Computed values

## ZnMgHg2Cd4Te8 (space group P1)
HSE06 hybrid DFT results
mean distance from Mg to its 4 nearest neighbours: 2.798 Å